First-principles data

DFT-PBEsol predicts that a neutral Ca-site vacancy (V_Ca) in CaPtP [P-3m1, #164] (54-atom supercell, elemental reference states) (remark: doubtful) has an energy of formation of 4.1 eV. PBEsol+DMFT predicts that a (10-10)-oriented potassium chromium disulfide surface [P-3m1, #164] (6.2-Å-thick slab) has a largest lasting magnetic moment of any d shell in the paramagnetic regime of 3.102 μ_B and a highest instantaneous on-site magnetic moment of the d electrons of 3.315 μ_B. DFT-r2SCAN gives an As substitutional on N (As_N) (next to 2 Al and 2 Ga) in Ga2Al2NP3 [Pm, #6] (1 of 4 replaced) a unit-cell parameter a of 7.509 angstrom, a b lattice parameter of 3.760 angstrom, a c-axis lattice parameter of 10.47 angstrom, a mean dopant–neighbour distance over the 4 closest atoms of 2.423 angstrom and a ΔV/V (per-atom volumes) of 4.400 %. DFT-r2SCAN gives La2Cu2Al3Ga3 [C2] a mean interatomic distance between gallium and its 4 nearest neighbouring atoms of 2.609 angstrom and a mean interatomic distance between aluminum and its 4 nearest neighbouring atoms of 2.573 angstrom. vdW-DF2 predicts that a (110)-oriented Al2SbBi surface [I-42d, #122] (17.7-Å-thick slab) has an ionization potential (IP) of 4.6 eV. DFT-r2SCAN gives a neutral Se-site vacancy (V_Se) (site 1 of 3) in Pb6Se5Te [C2/m, #12] (36-atom supercell, elemental reference states) an energy of formation of 2.6 eV. r2SCAN+D3(BJ) gives a Li substitutional on Mg (Li_Mg) in Ca3MgO4 [Pmmm, #47] (1 of 4 replaced) a ΔE_sub of 3.4 eV. DFT-HSE06 predicts that a neutral C-site vacancy (V_C) (site 1 of 8) in TiSi7C8 [Cm, #8] (32 atoms per supercell) has a computed widest band gap in the vicinity of the Fermi level of 1.246 eV and a computed electronic gap between occupied and empty levels of 0.134 eV. DFT-r2SCAN gives the (11-20) surface of Na2Li2CaBi2 [R-3m] (9.9 Å film) an ionization potential (IP) of 3.8 eV. DFT-PBEsol gives a La substitutional on Ba (La_Ba) in BaMgAu [P-6m2, #187] (1 of 8 replaced) an electronic density of states near the Fermi level (within about 0.4 eV) of 0.733 states/eV per atom. DFT (LDA) gives Zn substituting for Cu in Ti5CuSb2 [C2/c] (1 in 4) (remark: doubtful: it includes the strain energy of another functional's geometry) a ΔE_sub of -0.5 eV. DFT-PBEsol gives a neutral Pd-on-La antisite (Pd_La) (6-fold site) in LaPd4B [P6/mmm, #191] (36 atoms per supercell) an electronic density of states near the Fermi level (within about 0.4 eV) of 0.377 states/eV per atom. DFT-r2SCAN gives a Ge substitutional on In (Ge_In) in SrLa2InN [P2/m, #10] (1 of 6 replaced) a unit-cell parameter a of 5.119 angstrom, a b lattice parameter of 5.120 angstrom, a c-axis lattice parameter of 5.228 angstrom, a mean dopant–neighbour distance over the 12 closest atoms of 3.622 angstrom and a ΔV/V (per-atom volumes) of -1.112 %. TM gives a neutral Bi-on-Ag antisite (4-fold site) in Ba2YAg3Bi4 [P-4m2] (30-atom cell, from the pure elements) (remark: doubtful: it includes the strain energy of another functional's geometry) an energy of formation of -0.4 eV. DFT (LDA) predicts that a neutral Ag-site vacancy (V_Ag) (4-fold site) in BaAg2CuF8 [I-4, #82] (24-atom supercell, elemental reference states) (remark: doubtful: it includes the strain energy of another functional's geometry) has an energy of formation of 4.2 eV. DFT-HSE06 predicts that a (10-10)-oriented Mg5Y surface [R32, #155] (8.0-Å-thick slab) has an electronic density of states near the Fermi level (within about 0.2 eV) of 0.572 states/eV per atom.